First-principles data

With r2SCAN+rVV10, we obtain for bis(ethylcyclopentadienyl)ruthenium adsorbed on a full inhibitor layer of acetone (bound by acetone → C3H5O* + ½ H2; 3.4 per nm²) on clean TiN(100) (surface cell area 1.78 nm²) a shortest distance from the molecule's C to an inhibitor's H of 2.46 Å, a precursor Ru height above the top non-hydrogen atom of the undisturbed layer of 3.0 Å and a Q$_{Bader}$(adsorbate) of 0.01 e.
With r2SCAN+rVV10, we obtain for (cyclopentadienyl)trimethoxohafnium adsorbed on a full inhibitor layer of acetic acid (bound by AcOH → C2H3O2* + ½ H2; 6.7 per nm²) on bare Cu(111) slab (surface cell area 1.48 nm²) a shortest distance from the molecule's C to an inhibitor's H of 2.59 Å, a precursor Hf height above the top non-hydrogen atom of the undisturbed layer of 3.6 Å and a Q$_{Bader}$(adsorbate) of 0.00 e.